Calculated properties

transition-state theory on r2SCAN+rVV10 gives the reaction B-C + HF → B-F + H-C of one molecule with one B-C bond in amorphous Si28B24N54C8H10 cell representing SiBCN with 8 at.% H (at one representative 1.61 Å B–C bond, attacked B coordinated by 2 N and 1 C, leaving C by 1 B and 3 Si at 102°, 110° and 132° to that bond) (remark: not checked against measurements; the glass is a bond-switching model; this glass's gap and easiest reactions may be those of defects; may be several orders of magnitude too high; no tunnelling or back reaction) a log10 of the rate constant in s⁻¹ (once the molecule is beside the bond, 25 °C) of -19.5 and a log10 of the rate per bond in s⁻¹ (in equilibrium with the gas at 1 bar, 25 °C) of -19.5.